Compound, Space group, System, Theory, Result
CdSbO₂F, P2₁/m, "+1% biaxial strain in (100), no Poisson relaxation", r2SCAN+D3(BJ), mean nearest-neighbour (NN) spacing 2.057 Å; shortest bond length from O to its first coordination sphere 1.961 Å; distance from oxygen to the furthest atom in its first coordination sphere 2.150 Å
HfTiSi2, Amm2, -, PBEsol+DMFT, calculated energy band gap 0.0 eV